Calculated properties

| compound | symmetry | case | functional | remark | result |
|---|---|---|---|---|---|
| monoclinic Lu₂Ti₂O₇ | No. 12 | ε_[001] = -1.5%, uniaxial | PET-OMat-S (machine-learned potential) | without LO-TO splitting | highest Γ-point phonon frequency 841 cm^-1 |
| RbNa2CuO2 | I4/mmm | on the lattice of CsNa2CuO2 | DSH | - | calculated band-gap energy 5.20 eV |
| monoclinic RbK₂NaBr₄ | No. 10 | - | HSE06+BSE | - | BSE refractive index at 589 nm 1.828 |
| orthorhombic IrNiSi₂ | No. 25 | - | PET-OMat-S (machine-learned potential) | without LO-TO splitting | highest Γ-point phonon frequency 379 cm^-1 |
| trigonal CaMoAsO₆ | No. 149 | - | MGGAC | - | magnetic moment per atom 0.11 μB per atom |
| MgPtPdAl | F-43m | - | SCAN+rVV10 | - | heat of formation -1.08 eV atom⁻¹ |
| trigonal Sr₂MgS₃ | No. 164 | - | PET-OMat-S (machine-learned potential) | - | G_VRH 29.48 GPa; E_VRH 74.88 GPa; C11 86.69 GPa; C12 39.14 GPa; C13 34.82 GPa; C33 97.90 GPa |
| trigonal Ta₃Zr₂CN₄ | No. 156 | - | LDA | - | average DOS within approximately ±0.2 eV of the Fermi level 0.506 states/eV per atom |
| CrPdNi4 | F-43m | - | HSEsol | not the ground state | calculated band-gap energy 0.00 eV |
| tetragonal Co₂PdSi₂ | No. 127 | - | PBEsol | - | ρ(300 K) 18.1 μΩ·cm |
| tetragonal LaLu₂Cu | No. 99 | - | BEEF-vdW | - | average DOS within approximately ±0.2 eV of the Fermi level 1.455 states/eV per atom; mean carrier speed at the Fermi energy 2.354 10⁵ m/s |
| rhombohedral ordered SrTe₀.₂₅Se₀.₇₅ | No. 166 | - | PBEsol | - | incompressibility 43 GPa |